DFT results

crystal & symmetry & functional & result \\
\hline
La3CuIn3 & C2/m, monoclinic & DFT-r2SCAN & electrons per atom (filled shells, La 5d) 2.0; band centre from the Fermi level (filled shells, La 5d) -1.56 eV; electrons per atom (filled shells, La 4f) 0.1; band centre from the Fermi level (filled shells, La 4f) -0.95 eV; electrons per atom (filled shells, Cu 3d) 9.7; band centre from the Fermi level (filled shells, Cu 3d) -2.71 eV \\
C11H14N2O4S & P21, monoclinic & r2SCAN+rVV10 & theoretical band gap 3.27 eV \\
Fe3B4 & Immm, orthorhombic & DFT-r2SCAN & plasma frequency 3.51 eV; rms Fermi velocity 3.74 ×10⁵ m/s; resistivity times mean free path 15.7 ×10⁻¹⁶ Ω m²; lowest plasma frequency 1.72 eV; highest plasma frequency 4.89 eV; resistivity times mean free path along best axis 8.24 ×10⁻¹⁶ Ω m² \\
UFeGa5 & P4/mmm, tetragonal & DFT-r2SCAN & energy of formation -0.31 eV per atom \\
SmPdZn & P-62m, hexagonal & DFT-r2SCAN & nearest neighbours (Pd–Zn) 2.65 Å; nearest neighbours (Sm–Pd) 2.96 Å \\
Zr8NS2 & C2/m & DFT-r2SCAN & interband ε2 (3 eV) 15; interband ε2 (5 eV) 8.0 \\
SrZnOTe & Pnma & DFT-r2SCAN & bulk over shear modulus 2.17; longitudinal sound speed 4.02 km/s; transverse sound speed 2.15 km/s; mean sound speed 2.40 km/s; Debye temperature 248 K; minimum lattice thermal conductivity 0.56 W/(m K) \\
VMnGa2 & P4/mmm, tetragonal & DFT-r2SCAN & electrons per atom (filled shells, V 3d) 4.0; band centre from the Fermi level (filled shells, V 3d) -1.79 eV; electrons per atom (filled shells, Mn 3d) 5.6; band centre from the Fermi level (filled shells, Mn 3d) -2.89 eV; electrons per atom (filled shells, Ga 4s) 1.1; band centre from the Fermi level (filled shells, Ga 4s) -7.31 eV \\